[DD-PBE0 on HSE06 geometries] baddeleyite (ZrO2), Ti on the Zr site neighboring F on the O site, charge 0, spin 1/2, on the O site with 3 Zr at a mean 2.09 Å, about C1 symmetry, nucleus: O with 3 Zr at 2.15 to 2.27 Å and 1 Ti at 2.16 Å, 2.16 Å from the atom with the most spin: ¹⁷O isotropic hyperfine coupling constant = 2.20 MHz, anisotropic ¹⁷O hyperfine coupling constant b (A∥ = a + 2b) = -1.59 MHz, quadrupolar coupling constant χ of oxygen-17 = -0.85 MHz, integrated spin magnetization in the atom's Voronoi volume = 0.009 electrons